Simulation summary

crystal; space group; system; theory; remark; axial ⁶¹Ni hyperfine coupling b (A∥ = a + 2b) [MHz]
monoclinic HfO2; P21/c; point defect Ni_Hf, charge +2, spin 1, about C1 symmetry, nucleus: Ni with 6 O at 1.84 to 2.01 Å, part of the defect, 1.94 Å from the atom with the most spin; DD-PBE0 on HSE06 geometries; "transition-metal guests' couplings missed their lab check; a lower, rearranged state exists; the orbital term is left out, and may be large"; 0.76